[r2SCAN] LiBF4 (lithium tetrafluoroborate) in R3: bulk elastic modulus = 8 GPa
[r2SCAN] YOs2B2 in Fddd: bulk elastic modulus = 211 GPa
[r2SCAN] Mo2FeB2 (molybdenum iron boride) in Immm: bulk elastic modulus = 286 GPa
[r2SCAN+U] Ba2VSi2O7Br in P4bm: bulk elastic modulus = 99 GPa
[r2SCAN] yttrium zinc silicide (YZnSi) in P-6m2: bulk elastic modulus = 92 GPa
[r2SCAN+rVV10] Cr3Si11O16Se9 in C2/m: bulk elastic modulus = 50 GPa
[r2SCAN] vanadium iridium antimonide (V6IrSb) in Pm-3: bulk elastic modulus = 213 GPa
[r2SCAN+U] cobalt hafnium fluoride (CoHfF6) in R-3: bulk elastic modulus = 12 GPa